Formula & Case & Functional & Remark & Equilibrium defect charge state across the full band gap of SnO [e] \\
\hline
O vacancy with added 2 F near the interface of amorphous Al2O3 on SnO(001) & distance from interface 1 into the SnO: 2.7 Å & r²SCAN+rVV10 & one site in one model; shallow levels aren't counted; its depth differs with its charge & 0.00 \\